{"compound": "trigonal Mg3Nb6O11", "space_group": "P-3m1, trigonal", "system": "gap: G0W0, wavelength: 589, thickness: 500", "method": "r2SCAN with spin-orbit coupling, by independent particles and with the shift to G0W0's gap", "polarization-dependent absorption edge shift including spin-orbit effects [eV]": 0.00, "solar cell efficiency limit η_max at 500 nm absorber thickness including spin-orbit interaction [%]": 17.9, "IPA optical dielectric constant including spin-orbit interaction": 7.87}
{"compound": "Pb7ZnTi8O24", "space_group": "Pm-3m", "system": "gap: HSE06, wavelength: 589, thickness: 500", "method": "r2SCAN with spin-orbit coupling, by independent particles and with the shift to HSE06's gap", "polarization-dependent absorption edge shift including spin-orbit effects [eV]": 0.00, "α_SOC(589 nm) [per μm]": 0, "solar cell efficiency limit η_max at 500 nm absorber thickness including spin-orbit interaction [%]": 3.8, "IPA optical dielectric constant including spin-orbit interaction": 7.05}
{"compound": "monoclinic PbS3", "space_group": "P2_1/m, monoclinic", "system": "gap: HSE06, wavelength: 589, thickness: 500", "method": "r2SCAN with spin-orbit coupling, by independent particles and with the shift to HSE06's gap", "polarization-dependent absorption edge shift including spin-orbit effects [eV]": 0.80, "α_SOC(589 nm) [per μm]": 28.62, "solar cell efficiency limit η_max at 500 nm absorber thickness including spin-orbit interaction [%]": 17.8, "IPA optical dielectric constant including spin-orbit interaction": 12.35}